First-principles data

Cu(111) (clean surface), ordered monolayer of the phosphonic acid C10H6F17O3P (R-PO(OH)2 → RPO3* + H2, R = 1H,1H,2H,2H-perfluorodecyl), surface density 2.6 molecules per nm², 1 in each cell
functional: rev-vdW-DF2
remark: this kind of calculation missed its lab check; such tilts were far too large
θ_tilt of the chains (vs surface normal): 49 degrees

sinoite (Si2ON2), Zn interstitial
functional: DD-RSH-CAM
remark: a lower state may be missing; a charge may not be stable; the carriers may be the host's own; the host's gap may be too wide; this method missed its lab check
ε(2-/4-) − E_v: 7.87 eV
E_c − ε(2-/4-): 0.24 eV

gas-phase reaction C6H5NH2 + Si(NH2)(OSiH3)3 → NH3 + Si(OSiH3)3(NHC6H5), second reactant: a molecular model of an amino group on oxide; surface modeled: silicon oxynitride
functional: transition-state theory with Eckart tunneling on PBE0-D3(BJ)//ωB97X-D3(BJ)
remark: not checked against measurements
base-10 logarithm of the limiting high-pressure rate constant k_∞ in cm³ molecule⁻¹ s⁻¹ at 100 °C: -32.0
base-10 logarithm of the limiting high-pressure rate constant k_∞ in cm³ molecule⁻¹ s⁻¹ at 200 °C: -29.1
base-10 logarithm of the limiting high-pressure rate constant k_∞ in cm³ molecule⁻¹ s⁻¹ at 300 °C: -27.2
base-10 logarithm of the limiting high-pressure rate constant k_∞ in cm³ molecule⁻¹ s⁻¹ at 400 °C: -25.8

bare m-ZrO2(-111) surface, surface Zr atom (bonded to 6 O, and to F of the adsorbate; 0.9 Å below the adsorbate-free surface's top heavy atom; one of 3 alike) beside reacted WF6 (split into F5W (on O and Zr) and F (on Zr)), adsorbate coverage of 0.75 per nm²
functional: HSE06 ΔSCF on r2SCAN+rVV10 geometries
remark: its lab check passed, but had no case like this; its calibration, in a metal, may not carry over; other products may be lower; less sure for a transition metal in a compound
Zr 3d5/2 XPS binding energy referred to the vacuum level of the surface before adsorption and calibrated to a single measured peak: 187.07 eV

bare Al(111), Mo atom (in Cl4Mo; bonded to 4 Cl, and to 4 Al of the surface) of the adsorbed product of the step MoCl5 → MoCl4* + Cl*, coverage 0.91 per nm²
functional: RPBE ΔSCF on r2SCAN+rVV10 geometries
remark: its lab check passed, but had no case like this; its calibration, in a metal, may not carry over; the product may have lower forms; about the mean of a spin-split line; less sure for a transition metal in a compound
binding energy of the Mo 3d5/2 photoemission line (zero at the Fermi level, calibrated using one measured line): 227.78 eV

bare Ru(0001), C atom (in C8H10O2Ru; bonded to 3 C and Ru; one of 2 alike) of the adsorbed product of the step Ru(dmbd)(CO)3 → Ru(dmbd)(CO)2* + CO* (dmbd = 2,3-dimethylbutadiene), coverage 0.99 per nm²
functional: r2SCAN ΔSCF on r2SCAN+rVV10 geometries
remark: not checked against measurements; the product may have lower forms
initial-state part of the C 1s shift (relative to C bonded to 3 C and Ru in gaseous Ru(dmbd)(CO)3, after adding the adsorbate-free surface's work function): 0.54 eV

the product complex of the gas-phase ligand exchange Ta(CH3)3Cl2 + BH3 → TaH(CH3)2Cl2 + BH2CH3, singlet
functional: ωB97X-D3(BJ)
distance between the B and C atoms that become bonded in the reaction: 1.57 Å
Mayer bond order of the B–C bond formed in the reaction: 1.27

InGaZnO4 in the amorphous state, reaction In-O + H2O → In-OH + H-O of one molecule with one In-O bond, one representative scissile bond (2.19 Å), attacked In centre bound to 6 O, leaving-group O bound to 4 In at 108°, 112° and 139° to the scissile bond
functional: r2SCAN on r2SCAN+rVV10 geometries
remark: the same calculation in r2SCAN+rVV10 missed its lab check on reaction energies; a learned potential made the glass; other bonds change too; the search is unsure in glasses with a metal; the attacked bond doesn't fully break
energy change on reaction, starting from the free gas and the gas-free glass (negative when favoured): 0.80 eV

NiAl (Pm-3m), Fe on Ni's site, rich limits set by the pure elements or spontaneous vacancies, ignoring other compounds
functional: r2SCAN
remark: not checked against measurements
Fe impurity formation energy in the Ni-rich limit, referenced to bulk Fe: 0.90 eV
Fe impurity formation energy in the Al-rich limit, referenced to bulk Fe: -0.16 eV

clean GaN (11-20) facet, neutral Ge atom on Ga's site, in-plane supercell area 1.14 nm²
functional: r2SCAN+rVV10
remark: this method missed its lab check; the reference has a trapped carrier, so it depends on that one's depth
segregation energy from the fifth atomic layer to the top atomic layer (negative if favourable): -1.40 eV
segregation energy from the fifth atomic layer to the second atomic layer (negative if favourable): -0.62 eV
segregation energy from the fifth to the third atomic layer (negative if favorable): -0.39 eV
segregation energy from the fifth atomic layer to the fourth atomic layer (negative if favourable): -0.16 eV

bare (110) face of tungsten, reaction Ru(tmm)(CO)3 → C7H5O3Ru* + H* (by C-H scission; Ru(tmm)(CO)3 = tricarbonyl(trimethylenemethane)ruthenium) at a full inhibitor layer of butylphosphonic acid (bound by BuPO3H2 → PC4H10O3* + ½ H2; 5.4 per nm²), less one molecule per cell,, in-plane cell area 1.48 nm²
functional: optB88-vdW//r2SCAN+rVV10
remark: not checked against measurements; the reference layer relaxed to a lower form
reaction energy to the adsorbed products, relative to the separated reactants: 1.26 eV

α-cristobalite SiO2(101) slab bearing 4.9 NH2 groups per square nanometer of surface, reaction N-H* + Si2Cl6 → N-Si(SiCl3)Cl2* + HCl (first ligand exchange; SiCl3 = trichlorosilyl), in-plane supercell area 1.63 nm²
functional: rev-vdW-DF2//r2SCAN+rVV10
remark: not checked against measurements; the surface is metastable, as it has a lower form
adsorption energy prior to reaction, negative for binding: -0.79 eV
reaction energy from separated reactants to separated products: -0.14 eV
reaction energy from separated reactants to separated products, best site found: -0.28 eV
reaction energy ΔE, separated reactants → adsorbed products (before desorption): -0.62 eV
desorption energy E_des (gaseous product): 0.48 eV